First-principles data

| formula | symmetry | system | theory | result |
|---|---|---|---|---|
| orthorhombic OsS₂ | Pnnm, #58 | - | DFT-r2SCAN | net magnetization 0.00 μB per atom |
| hexagonal RbAg₃Au₂ | P6/mmm, #191 | (202̄1) slab | DFT-r2SCAN | surface energy γ 0.64 J/m² |
| orthorhombic BeSiN₂ | Pna2₁, #33 | - | DFT-HSE06 | computed band-gap energy 6.50 eV |
| TiTa2SbTe6 | Fmm2 | - | r2SCAN+rVV10 | net magnetization 0.00 μB per atom |
| monoclinic InGaTe₂ | Cm, #8 | - | HSE06+D3 | cell volume per atom 30.8 Å3/atom |
| LuRuSi3 | I4mm | - | DFT-r2SCAN | net magnetization 0.00 μB per atom |
| EuPdIn2 | Cmcm | - | DFT-r2SCAN | cell volume per atom 23.6 Å3/atom |
| rhombohedral La₉BiP₆S₂ | R3̄, #148 | - | DFT-r2SCAN | ΔHf -1.92 eV/atom |